DFT results

When Mg on Al's site in Al4Sb3As (P-43m) (in the growth that favours it most) is calculated with r2SCAN+rVV10 with HSE06 band edges, the defect formation enthalpy with the Fermi energy at midgap is 0.42 eV.
We ran HSE on a vanadium antisite on the Zn site in BaZn3V2O8(OH)2 (R-3m, #166) (remark: By its imaginary polar vibration the perfect crystal would distort at 0 K, and these numbers are for the undistorted form) and found that its E(3+/2+) - E_VBM is 0.95 eV, its E_CBM - E(3+/2+) is 3.71 eV, its E(2+/1+) - E_VBM is 1.62 eV, its E_CBM - E(2+/1+) is 3.03 eV, its E(1+/0) - E_VBM is 3.59 eV and its E_CBM - E(1+/0) is 1.07 eV.
We ran HSE on Nb(Zr) in BaZrO3 (barium zirconium oxide) (I4/mcm, #140) and found that its E(1+/0) - E_VBM is 3.90 eV, its E_CBM - E(1+/0) is 0.80 eV, its E(0/1-) - E_VBM is 4.32 eV and its E_CBM - E(0/1-) is 0.38 eV.
We ran r2SCAN+U on CaTi2O4-type MgCr2O4(131) (terminated by half a layer of O over half a layer of MgO, half a layer of Cr2O, half a layer of MgO, half a layer of O and O, from the bulk band edges) and found that its ionization potential is 4.73 eV.
Experiment gives Al2O3 (corundum, R-3c) a formation enthalpy of -1675.7 kJ/mol, or -3.4735 eV/atom (single crystal, 298.15 K, combustion calorimetry). When theta-Al2O3 (C2/m) is calculated with r²SCAN, the heat of formation is -3.29 eV/atom.
When F vacancy in InF3 (R-3c) (in the growth that favours it most) is calculated with r2SCAN with HSE06 band edges, the defect formation energy of the +1 charge state for EF at the valence band edge is -3.99 eV, the defect formation energy of the 0 charge state for EF at the valence band edge is 1.52 eV and the defect formation energy of the -1 charge state for EF at the valence band edge is 6.69 eV.
When O migration by the vacancy mechanism in SrGa12O19 (P63/mmc) (charge: -2, path: the easiest) is calculated with r2SCAN on a learned potential's paths, the E_mig is 1.13 eV.
When Tutton salt Cs2Mn(SO4)2·6H2O(010) (terminated by O over OH, from the bulk band edges) is calculated with HSE, the ionization potential is 6.47 eV.
When the (100) face of SnRuTe (tin ruthenium telluride) (P21/c, #14) (terminated by Te over Ru, from the bulk band edges) is calculated with r²SCAN, the electron affinity is 4.70 eV.
We ran HSE on an In(Sn)-H(i) pair in rutile SnO2 (P42/mnm, #136) and found that its E(1+/0) - E_VBM is 0.25 eV and its E_CBM - E(1+/0) is 2.59 eV.
When LaFeB (P4/nmm) is calculated with r2SCAN+rVV10, the NN Fe–B separation is 2.09 Å and the NN La–B separation is 2.86 Å.
When the (001) face of Co3Al2Si (cobalt aluminum silicide) (P4/mmm, #123) (terminated by half a layer of Si over Co) is calculated with r²SCAN, the surface energy σ is 2.59 J/m².
When Cl on O's site in SrSeO3 (P21/c) (site 4e at 0.35 -0.06 0.77, in the growth that favours it most) is calculated with r2SCAN+rVV10 with HSE06 band edges, the defect formation energy of the +1 charge state for EF at the valence band edge is -0.31 eV, the defect formation energy of the 0 charge state for EF at the valence band edge is 2.17 eV and the defect formation energy of the -1 charge state for EF at the valence band edge is 5.26 eV.
When a random alloy of YNb0.1Ta0.9O4 (C2/c) is calculated with HSE, the calculated band gap Eg is 5.47 eV.
We ran r²SCAN on Cu2Ga2TeSe3(001) (C2, #5) (terminated by Cu over Te, from the bulk band edges) and found that its ionization potential is 4.85 eV.
We ran r²SCAN on intermetallic Y3AgAu2In3(0001) (P-62m, #189) (terminated by Y3Ag over Au2In3 and, on the other side, terminated by Au2In3 over Y3Ag) and found that its avg. surface energy γs is 1.28 J/m² and its mean direction-averaged surface stress (tensile positive) is 1.2 N/m.